{"formula": "clean Rh(111) surface", "case": "C atom (bonded to H and 2 C, and to Rh of the surface; one of 6 alike) of intact adsorbed CoCp2, coverage 1.01 per nm²", "xc": "r2SCAN on r2SCAN+rVV10 geometries", "remark": "partly dissociated, with a bond stretched by over 18%; includes a rearrangement of the slab", "ground-state Bader charge of C [e]": -0.10, "Bader charge of C with the core hole (hole charge included) [e]": -1.17, "Bader electrons gained by the adsorbate upon core-hole creation (overestimates the charge transfer)": 0.89, "spread of initial-state C 1s binding-energy shifts over like sites (maximum minus minimum) [eV]": 0.45}
{"formula": "reaction Al(CH3CH(CH2)CH3)Cl2* → Al(CH3CH(CH2)CH3)Cl* + Cl* on Al-terminated D023-ZrAl3(110)", "xc": "RPBE//rev-vdW-DF2", "activation energy from the adsorbed reactant [eV]": 0.07, "transition-state energy referenced to the vapour-phase reactant [eV]": -0.87}
{"formula": "monoclinic HfO2", "sg": "P21/c", "case": "complex formed by Hf-site Sc and Hf-site W, charge 0, spin 1/2, about C1 symmetry, nucleus: Sc with 7 O at 2.05 to 2.31 Å, part of the defect, 3.26 Å from the atom with the most spin", "xc": "PBEsol on HSE06 geometries", "site spin magnetisation (Voronoi-cell integration) [electrons]": 0.003}
{"formula": "β-Si3N4(0001) with 6.0 × 10¹⁴ OH/cm² and 6.0 × 10¹⁴ NH/cm²", "case": "etch step (*N)2Si(OH)2 + H2O(g) + H2O(g) → (*N)Si(OH)3 + *NH + H2O(g) (H2O breaking the Si-N back bond, with a second H2O as the proton's relay; once the site has reacted with 1 H2O; the site also has a dative bond to *NH2), 1.50 nm² cell", "xc": "rev-vdW-DF2//r2SCAN+rVV10", "remark": "not checked against measurements; includes the relief of any strain from the step before; the surface is metastable, as it has a lower form", "ΣE(isolated products) − ΣE(isolated reactants) [eV]": 0.20, "reaction energy from separated reactants to adsorbed products [eV]": -0.22}
{"formula": "bare Ru(0001) surface", "case": "ordered monolayer of the thiol C18H38S (R-SH → RS* + ½ H2, R = octadecyl)", "xc": "rev-vdW-DF2", "remark": "this kind of calculation missed its lab check", "packing density with the lowest energy per molecule among 3.97, 4.54 and 5.29 [molecules/nm²]": 4.54}
{"formula": "amorphous oxide with a metal composition of In:Ga:Zn = 1:1:2", "case": "In atom (with a share of the trapped electrons; neighbours O at 2.10, 2.19, 2.20 and 2.30 Å; nearest metal Zn at 2.87 Å; 1.86 Å from the defect) at an O vacancy (charge 0; the missing O was bonded to 1 In, 1 Ga and 2 Zn; nearest metals Zn at 1.8 Å, In at 1.9 Å, Zn at 1.9 Å, Ga at 2.5 Å and Zn at 3.4 Å)", "xc": "HSE06 on r2SCAN geometries", "remark": "such values missed their lab check, which had only other elements; a learned potential made the glass", "¹¹⁵In quadrupolar coupling constant C_Q [MHz]": -198, "quadrupolar asymmetry parameter η_Q": 0.13}
{"formula": "MoI4 on N(CH3)2-covered, Si-terminated Mo3Si(110) (N(CH3)2 coverage 3.7 nm⁻²)", "case": "1.35 nm² cell", "xc": "RPBE//rev-vdW-DF2", "remark": "the same calculation in rev-vdW-DF2 missed its lab check on clean surfaces; the layer rearranges into a higher form than its reference, and a lower one may exist; the search may have missed a lower arrangement of the layer", "chemisorption or physisorption energy (negative if bound) [eV]": 1.66}
{"formula": "one H atom filling a single Rh vacancy 0.2 Å beneath the Al/Rh-terminated (110) facet of RhAl", "case": "H sits at the side of the vacancy, whose formation is included", "xc": "BEEF-vdW on rescaled rev-vdW-DF2 geometries", "remark": "the same calculation in rev-vdW-DF2 missed its lab check on pure metals", "substitution energy of H for Rh, H from gaseous ½ H2, Rh returned to solid Rh [eV]": 1.54, "energy of segregation from the corresponding site 4.3 Å deep to this site (negative if favorable) [eV]": -1.47}
{"formula": "Ti(NMe2)4 adsorbed on bare rutile SnO2(110)", "case": "coverage 0.78 per nm², intact", "xc": "r2SCAN+rVV10", "remark": "at best metastable, as a reacted form is lower in r2SCAN+rVV10", "min. d(N–Sn), adsorbate N to surface Sn [angstrom]": 2.29, "largest change in Ti–N bond distance upon adsorption [angstrom]": 0.186, "largest change in C–N bond distance upon adsorption [angstrom]": 0.043, "largest change in C–H bond distance upon adsorption [angstrom]": -0.015}
{"formula": "the reaction Ir(CH2CHCH2)(CO)2* → Ir(CO)2* + CH2CHCH2* on Ir(100)", "xc": "r2SCAN+rVV10//rev-vdW-DF2", "remark": "this method puts whole depositions too far uphill", "surface reaction energy ΔE, each adsorbate in its own cell [eV]": -0.35}
{"formula": "amorphous In-Zn oxide (In:Zn = 1:2)", "case": "O atom (bonded to 1 In and 3 Zn; 3.93 Å from the defect) at interstitial H (charge -1; as a hydroxyl; nearest metals Zn at 2.3 Å, In at 2.4 Å, Zn at 2.5 Å, Zn at 2.6 Å and In at 3.1 Å)", "xc": "HSE06 on r2SCAN geometries", "remark": "such values missed their lab check; a learned potential made the glass; it may ionize in a larger cell; metals trap two of the electrons, and in HSE06 such forms are almost never as stable as charge +1; includes a lasting rearrangement of the glass", "NQCC C_Q for ¹⁷O [MHz]": -2.87}
{"formula": "low-density a-InGaZnO4 model with ρ = 5.53 g·cm⁻³", "case": "O atom (neighbours In at 2.06 Å (which has 5 O), In at 2.07 Å (5 O), In at 2.23 Å (6 O)), defect-free, quenched sample 7, 1 eV broadening, energy scale calibrated to ZnO's measured peak", "xc": "LAK with a full core hole on r2SCAN geometries", "remark": "not checked against measurements; a learned potential made the glass", "absolute height of the 1st of 2 peaks in the oxygen K-edge absorption spectrum [Mb]": 1.02, "oxygen K-edge photoabsorption cross section at peak 2 of 2 [Mb]": 0.72}
{"formula": "monoclinic ZrO2", "sg": "P21/c", "case": "Mg on Zr's site, charge 0, C1 symmetry, local vibrational mode: the only one, mainly a stretch of O-O", "xc": "r²SCAN", "remark": "its lab check passed, but had no case like this", "harmonic frequency [cm⁻¹]": 861, "harmonic vibrational frequency with ¹⁸O substituted for ¹⁶O at the defect O atom [cm⁻¹]": 837, "harmonic wavenumber after ¹⁶O → ¹⁸O isotope substitution at an O site 1.49 Å from the defect O atom [cm⁻¹]": 838}
{"formula": "IrO2", "sg": "P42/mnm", "case": "S migration by the interstitial mechanism, at rest S takes a site of O and pushes that atom out, at the highest saddle for diffusion in three dimensions, S next to 1 O, host O displaced off the lattice sites", "xc": "r²SCAN", "q_Bader(S) [e]": 0.94, "Bader atomic volume of sulfur [Å³]": 11.6}
{"formula": "clean β-Ga2O3 (010) surface", "case": "ordered monolayer of C6H6O (R-OH → RO* + H*, R = phenyl, H* on a surface anion), 4.37 molecules per nm², 3 per cell", "xc": "rev-vdW-DF2", "remark": "this kind of calculation missed its lab check; such tilts were far too large", "average cant angle of the tails, measured from the surface normal [°]": 19}
{"formula": "hexagonal La2O3 (0001), bare before modification, with 3.3 O/nm² substituted by 2 Br each", "case": "1.20 nm² cell", "xc": "HSE06//r2SCAN+rVV10", "remark": "a rebuilt layer, which a real surface needn't reach", "ΔE_vac vs. the unmodified surface (referenced to the potential deep in the slab) [eV]": 1.80}